First-principles data

1. Sn3RhCa (I4mm, No. 107): PBEsol in-plane ρ_0 × λ (⊥ c) 24.27 10⁻¹⁶ Ω m², (ρλ)_c 15.84 10⁻¹⁶ Ω m², Poisson's ratio (Hill) 0.402, polycrystalline longitudinal sound velocity 3.722 km s⁻¹, speed of sound (shear waves, polycrystal) 1.507 km s⁻¹, Debye temperature derived from elastic moduli 174.9 K
2. TaZnN2 (P4/mmm, No. 123), fixed MgTaN2 cell: PBEsol in-plane ρ_0 × λ (⊥ c) 10.41 10⁻¹⁶ Ω m², (ρλ)_c 12.35 10⁻¹⁶ Ω m²
3. AgZrHf2 (P4/mmm, No. 123), fixed Hf2NbAg cell: PBEsol in-plane ρ_0 × λ (⊥ c) 6.719 10⁻¹⁶ Ω m², (ρλ)_c 11.00 10⁻¹⁶ Ω m²
4. CuPdCaGe2 (I-4m2, No. 119): PBEsol in-plane ρ_0 × λ (⊥ c) 12.16 10⁻¹⁶ Ω m², (ρλ)_c 9.761 10⁻¹⁶ Ω m², Poisson's ratio (Hill) 0.341, polycrystalline longitudinal sound velocity 4.559 km s⁻¹, speed of sound (shear waves, polycrystal) 2.240 km s⁻¹, Debye temperature derived from elastic moduli 287.1 K
5. CuCoY2C (P4/mmm, No. 123): PBEsol in-plane ρ_0 × λ (⊥ c) 19.70 10⁻¹⁶ Ω m², (ρλ)_c 10.95 10⁻¹⁶ Ω m², Poisson's ratio (Hill) 0.279, polycrystalline longitudinal sound velocity 5.722 km s⁻¹, speed of sound (shear waves, polycrystal) 3.170 km s⁻¹, Debye temperature derived from elastic moduli 408.9 K
6. kotulskite (PdTe): r²SCAN+D3(BJ)-ATM in-plane ρ_0 × λ (⊥ c) 12.93 10⁻¹⁶ Ω m², (ρλ)_c 7.147 10⁻¹⁶ Ω m²
7. Ga3PtSr (I4mm, No. 107): PBEsol in-plane ρ_0 × λ (⊥ c) 10.73 10⁻¹⁶ Ω m², (ρλ)_c 17.09 10⁻¹⁶ Ω m², Poisson's ratio (Hill) 0.318, polycrystalline longitudinal sound velocity 3.847 km s⁻¹, speed of sound (shear waves, polycrystal) 1.986 km s⁻¹, Debye temperature derived from elastic moduli 243.4 K
8. ZnSr2Ba (P4/mmm, No. 123): LDA in-plane ρ_0 × λ (⊥ c) 21.52 10⁻¹⁶ Ω m², (ρλ)_c 19.74 10⁻¹⁶ Ω m²